Calculated properties

crystal; case; method; remark; result
amorphous InGaZnO4 (cooled at 3 K/ps); "In atom (bonded to 5 O; 3.27 Å from the defect) at interstitial H (charge -1; as H on metal; nearest metals Zn at 1.6 Å, Zn at 1.7 Å, Ga at 2.7 Å, In at 2.9 Å and In at 3.3 Å)"; LAK on r2SCAN geometries; "such values missed their lab check, which had only other elements; a learned potential made the glass; usually not the lowest form at this charge"; quadrupole coupling C_Q of ¹¹⁵In -234 MHz
amorphous In-Ga-O with In:Ga = 1:1; "In atom (with a share of the trapped electrons; neighbours O at 2.06, 2.20, 2.32, 2.38 and 2.46 Å; nearest metal In at 2.96 Å; 2.99 Å from the defect) at interstitial H (charge -1; as a hydroxyl; nearest metals In at 2.4 Å, In at 2.5 Å, Ga at 2.8 Å, In at 2.9 Å and In at 3.0 Å)"; LAK on r2SCAN geometries; "such values missed their lab check, which had only other elements; a learned potential made the glass; it may ionize in a larger cell; metals trap two of the electrons, and in HSE06 such forms are almost never as stable as charge +1; includes a lasting rearrangement of the glass"; "quadrupole coupling C_Q of ¹¹⁵In -360 MHz; field-gradient asymmetry η 0.55"
amorphous InGaZnO_x (In/Ga/Zn molar ratio 5/1/6); "In atom (bonded to 5 O; 2.63 Å from the defect) at interstitial H (charge -1; as a hydroxyl; nearest metals Zn at 2.5 Å, In at 2.6 Å, In at 2.6 Å, Ga at 2.7 Å and Zn at 2.9 Å)"; r2SCAN; "such values missed their lab check, which had only other elements; a learned potential made the glass; it may ionize in a larger cell; metals trap two of the electrons, and in HSE06 such forms are almost never as stable as charge +1; the sign means little, as η is near 1"; "quadrupole coupling C_Q of ¹¹⁵In -140 MHz; field-gradient asymmetry η 0.98"
amorphous InGaZnO_x (In/Ga/Zn molar ratio 10/1/1); "In atom (bonded to 5 O; 3.47 Å from the defect) at an O vacancy (charge +2; the missing O was bonded to 3 In; nearest metals In at 2.3 Å, In at 2.5 Å, In at 3.0 Å, In at 3.2 Å and In at 3.5 Å)"; r2SCAN; "such values missed their lab check, which had only other elements; a learned potential made the glass; the sign means little, as η is near 1"; "quadrupole coupling C_Q of ¹¹⁵In -301 MHz; field-gradient asymmetry η 0.92"
amorphous-phase In2O3; "In atom (bonded to 6 O; 3.79 Å from the defect) at an O vacancy holding two H (charge 0; as two H on metals; the missing O was bonded to 4 In; nearest metals In at 2.0 Å, In at 2.2 Å, In at 2.3 Å, In at 2.6 Å and In at 3.7 Å)"; r2SCAN; "such values missed their lab check, which had only other elements; a learned potential made the glass"; "quadrupole coupling C_Q of ¹¹⁵In 183 MHz; field-gradient asymmetry η 0.76"
amorphous In-Ga-O with In:Ga = 3:1; "In atom (bonded to 5 O; 3.66 Å from the defect) at an O vacancy holding one H (charge -1; as H on metal; the missing O was bonded to 1 In and 2 Ga; nearest metals Ga at 1.8 Å, In at 2.0 Å, Ga at 2.7 Å, Ga at 3.0 Å and Ga at 3.5 Å)"; r2SCAN; "such values missed their lab check, which had only other elements; a learned potential made the glass; it may ionize in a larger cell; metals trap two of the electrons, and in HSE06 such forms are almost never as stable as charge +1"; "quadrupole coupling C_Q of ¹¹⁵In 224 MHz; field-gradient asymmetry η 0.40"
amorphous InGaZnO_x (In/Ga/Zn molar ratio 3/1/2); In atom (bonded to 5 O at 2.06 to 2.37 Å), quenched structure 5, no defects; HSE06 on r2SCAN geometries; "such values missed their lab check, which had only other elements; a learned potential made the glass"; quadrupole coupling C_Q of ¹¹⁵In -180 MHz
amorphous In-Ga-Zn oxide (In:Ga:Zn = 2:2:1); In atom (bonded to 6 O at 2.05 to 2.31 Å), defect-free, quenched sample 2; LAK on r2SCAN geometries; "such values missed their lab check, which had only other elements; a learned potential made the glass"; quadrupole coupling C_Q of ¹¹⁵In 182 MHz